Simulation summary

BaCaSn2O6 (space group P4/mmm) was studied in DFT-HSE06, where its lattice constant a equals 5.761 Å, its lattice constant c equals 4.062 Å, its density equals 6.292 g/cm³ and its mean distance to the nearest neighbour equals 2.199 Å.
Within DFT-r2SCAN, In2Al6Sb5As3 (space group P3m1) (-0.5% biaxial strain in the (0001) plane) is found to have a lattice constant a of 4.275 Å, a lattice constant c of 28.42 Å, a density of 4.522 g/cm³, a mean distance to the nearest neighbour of 2.591 Å, a shortest distance from As to its first shell of neighbours of 2.460 Å and a longest distance from As to its first shell of neighbours of 2.660 Å.
Within DFT-r2SCAN, Cd4ZnO5 (space group R3m) (pressurized to 8 GPa) is found to have a lattice constant a of 3.402 Å, a lattice constant c of 43.54 Å, a density of 6.792 g/cm³, a mean distance to the nearest neighbour of 2.080 Å, a shortest distance from Cd to its first shell of neighbours of 2.134 Å and a longest distance from Cd to its first shell of neighbours of 2.160 Å.
Ta2WMoCo8 (space group P3m1) was studied in DFT-r2SCAN, where its lattice constant a equals 4.737 Å, its lattice constant c equals 7.756 Å, its density equals 12.26 g/cm³ and its mean distance to the nearest neighbour equals 2.464 Å.